DFT results

1. intermetallic Ba3Cu3Zn8 (Immm, No. 71): r2SCAN meta-GGA L* 77, color coordinate a* 4, CIELAB b* (+ yellow, − blue) 1, CIELAB chroma 5